First-principles data

compound, symmetry, system, theory, remark, result
vanadium silicide (VSi), P2_13, lattice fixed to that of WSi, SCAN, -, density of states within about 0.2 eV of the Fermi level 0.492 states/eV per atom
intermetallic SrCaPt3Zn, R3m, uniaxial strain ∥ [1-100]: +1.5%, PBEsol+SOC, -, density of states within about 0.2 eV of the Fermi level 0.293 states/eV per atom
CaLi2Zn2, I4/mmm, -, HSE06, -, density of states within about 0.2 eV of the Fermi level 0.442 states/eV per atom
hafnium nitride (HfN), P6_3/mmc, -, LDA, -, density of states within about 0.2 eV of the Fermi level 0.253 states/eV per atom; mean Fermi velocity 5.371 10⁵ m/s
InAlPSb, R3m, -1.2% equibiaxial strain in (0001), PBEsol, -, "density of states within about 0.2 eV of the Fermi level 0.109 states/eV per atom; energy relative to the unstrained cell 2.731 meV/atom; mean in-plane stress, positive in tension -1.286 GPa"
PtPdNi2Si2, P4mm, +1.6% uniaxial strain along [001], HSE06, -, "density of states within about 0.2 eV of the Fermi level 0.109 states/eV per atom; energy relative to the unstrained cell 2.620 meV/atom; uniaxial stress, positive in tension 4.313 GPa"
intermetallic LaAg4In, Cmmm, -, r2SCAN, -, "density of states within about 0.2 eV of the Fermi level 0.449 states/eV per atom; Drude plasma energy (mean over directions) 4.616 eV; resistivity times mean free path, ρλ (mean over directions) 15.52 10⁻¹⁶ Ω m²"
Au3Cu2In, P-6m2, -, mBEEF, doubtful, density of states within about 0.2 eV of the Fermi level 0.256 states/eV per atom
Mo2SiP, P4mm, -, HSE06, -, density of states within about 0.2 eV of the Fermi level 0.298 states/eV per atom; mean Fermi velocity 5.848 10⁵ m/s
intermetallic TiNbVW, F-43m, 3 GPa, LDA, -, density of states within about 0.2 eV of the Fermi level 1.533 states/eV per atom; mean Fermi velocity 4.119 10⁵ m/s
yttrium titanium nitride (YTi2N3), P-3m1, -, r²SCAN+SOC, -, density of states within about 0.2 eV of the Fermi level 0.338 states/eV per atom
calcium palladium silicide (Ca2Pd3Si), R-3m, -, rMGGAC, -, density of states within about 0.2 eV of the Fermi level 0.258 states/eV per atom
cadmium tin sulfide (CdSnS2), P4/mmm, -, optB88-vdW, -, density of states within about 0.2 eV of the Fermi level 0.177 states/eV per atom; mean Fermi velocity 6.629 10⁵ m/s
intermetallic Ru2Al3, I4/mmm, +3.38% [100]/[001] shear strain, r2SCAN, -, density of states within about 0.2 eV of the Fermi level 0.244 states/eV per atom; energy relative to the unstrained cell 6.103 meV/atom; shear stress 4.229 GPa
yttrium gold germanide (YAu2Ge2), I4/mmm, lattice fixed to that of YPd2Ge2, OFR2, -, density of states within about 0.2 eV of the Fermi level 0.234 states/eV per atom
intermetallic HfPd2Ag, P4/mmm, -, TM, -, density of states within about 0.2 eV of the Fermi level 0.807 states/eV per atom; mean Fermi velocity 3.650 10⁵ m/s
vanadium niobium antimonide (V2NbSb), Ama2, -, r2SCAN, -, density of states within about 0.2 eV of the Fermi level 0.542 states/eV per atom
Ir2CuAl4, R-3m, +0.75% shear strain between [1-100] and [11-20], r2SCAN, -, density of states within about 0.2 eV of the Fermi level 0.232 states/eV per atom; energy relative to the unstrained cell 0.213 meV/atom; shear stress 0.625 GPa
intermetallic Sc2IrZn, Fm-3m, -, LDA, -, density of states within about 0.2 eV of the Fermi level 0.549 states/eV per atom; mean Fermi velocity 5.141 10⁵ m/s
barium gallium hydride (BaGa2H2), P-3m1, -, mBEEF, -, density of states within about 0.2 eV of the Fermi level 0.048 states/eV per atom
barium gold germanide (BaAu3Ge), I4mm, -, r²SCAN+SOC, -, density of states within about 0.2 eV of the Fermi level 0.385 states/eV per atom
intermetallic ZrTaWMo, Pm, -, rev-vdW-DF2, -, density of states within about 0.2 eV of the Fermi level 1.020 states/eV per atom; mean Fermi velocity 4.300 10⁵ m/s
intermetallic SrPtAuIn, R3m, -, r²SCAN-L, -, density of states within about 0.2 eV of the Fermi level 0.443 states/eV per atom; mean Fermi velocity 7.320 10⁵ m/s
calcium tin arsenide (Ca4SnAs), P4/mmm, -, HISS, -, density of states within about 0.2 eV of the Fermi level 0.355 states/eV per atom